With r2SCAN meta-GGA, we obtain for Zr diffusion along the (11-21)[1-100] symmetric tilt grain boundary in hcp Ru (remark: this method missed its lab check) a ΔE_sub of Zr relative to the most stable Zr state there of 0.00 eV and a relative energy of the substitutional Zr–vacancy pair on Ru sites, referenced to the most stable Zr state there of 1.22 eV.